Simulation summary

unsupported (001) nanosheet comprising 6 cationic layers of orthorhombic Pca21-HfO2, polar axis: c, positive face: 2 F⁻ added per cell, negative face: 2 × (O → F) per cell, cell area: 26 Å², face labels: by as-cut polarization by r2SCAN on r2SCAN+rVV10 geometries (remark: not checked against measurements; the film left that phase as it relaxed, and what it became depends on the search; rough, as the bare film leaves this phase) => energy of reaction of HF with the clean slab to give surface charges and H2O, per charge pair (negative if downhill) -2.935 eV
a free-standing (011) film of 8 cation layers cut from polar orthorhombic (Pca21) ZrO2, polar axis c, with 1 × (O replaced by 2 F) on each face per 38 Å² cell, faces named by its polarization as cut by LDA on r2SCAN+rVV10 geometries (remark: not checked against measurements; the film left that phase as it relaxed, and what it became depends on the search; rough, as the bare film leaves this phase) => total-energy change per oxygen atom of the bare film replaced by 2 F, with uptake of HF and release of H2O (exothermic if negative) -2.224 eV